crystal	symmetry	case	method	¹³C Fermi contact term a [MHz]	dipolar ¹³C hyperfine coupling constant T (A∥ = a_iso + 2T) [MHz]	spin density integrated over the atom's Voronoi cell [electrons]
3C-SiC	F-43m	Ag on Si's site, 3C polytype, charge -1, spin 1, about C3v symmetry, nucleus: C with 3 Si at 1.82 to 1.84 Å and 1 Ag at 2.15 Å, with the most spin, mean of 3 alike	DD-PBE0 on HSE06 geometries	19.3	16.5	0.361